Computed values

| formula | symmetry | theory | result |
|---|---|---|---|
| hexagonal ordered GaSe0.75S0.25 | P63mc | phonons at Γ and the response to a field (r²SCAN+rVV10) | static permittivity entered in the AMSET transport calculation 8.7; effective phonon energy for polar optical scattering 34 meV |
| rhombohedral barium mercury oxide (BaHgO2) | R-3m | G₀W₀@r²SCAN | calculated direct–fundamental quasiparticle gap difference (G₀W₀, electron–hole interaction neglected) 0.08 eV |